{"compound": "Cd1 Cu2 F8 Ge1", "space_group": "Cmmm", "method": "HSE06", "computed least direct gap [eV]": 1.02}